PBE run on Li8SrCaB4O12 (P2/m) finished: electron effective mass = 0.61 m_e
GFN1-xTB (tight binding) run on ordered AlP0.75As0.25 (#166) (remark: without LO-TO splitting) finished: highest zone-center phonon = 274 cm-1
PBEsol run on Pb6S5Se (C2/m), +3% biaxial strain in the (001) plane, other dimensions held (remark: doubtful: the gap is so narrow that the bands may be inverted) finished: electron effective mass = 0.14 m_e
PBEsol run on NbVO4 (#109), constrained to the TiVO4 lattice finished: mean distance to the nearest neighbour = 1.908 Å, mean distance from the Nb site to its 6 nearest neighbours = 1.964 Å
PBE run on KAuBrI (R3m), at 1.5 GPa finished: lattice constant a = 4.742 Å, density = 5.625 g/cm³, mean distance to the nearest neighbour = 2.930 Å, mean distance from the Au site to its 6 nearest neighbours = 3.195 Å
PBEsol run on FeIr3 (#221) finished: volume = 13.1 Å³/atom
PBEsol run on NaPF6 (#225) finished: static dielectric constant = 3.3
LDA run on WReSSe3 (P3m1) (remark: doubtful: it includes the strain energy of another functional's geometry) finished: formation energy = -0.44 eV/atom
rev-vdW-DF2 run on CdGeO2 (#62) finished: volume = 15.1 Å³/atom
PBE+D3(BJ) run on Al2S2Se (#164) (remark: without LO-TO splitting) finished: highest zone-center phonon = 512 cm-1
PET-MAD-S 1.6 (machine-learned potential) run on Suzuki-type Li6MgBr8 finished: formation energy = -1.84 eV/atom
LDA run on CaCdZnSb2 (#156), under biaxial strain of +2% in the (0001) plane, other dimensions fixed finished: density of states within about 0.2 eV of the Fermi level = 0.056 states/eV per atom
PBEsol run on Ti8CN3 (#21), +2.4% equibiaxial strain in (001) finished: volume = 12.9 Å³/atom
PBE run on AgNiSn2 (P-3m1) finished: density of states within about 0.2 eV of the Fermi level = 0.442 states/eV per atom, mean Fermi velocity = 7.545 10⁵ m/s
r2SCAN run on PbHfSi3O9 (P-6c2) finished: hole mass (harmonic mean over directions) = 1.152 m_e
CHGNet 0.3.0 (machine-learned potential) run on HfWO4 (#119) (remark: doubtful: it relaxed to a cell whose proportions differ from the given one's by over 8%) finished: shear modulus (Hill average) = 30.77 GPa, Young's modulus (Hill average) = 85.86 GPa, elastic constant C11 = 230.5 GPa, elastic constant C12 = 114.2 GPa, elastic constant C13 = 102.5 GPa, elastic constant C33 = 158.9 GPa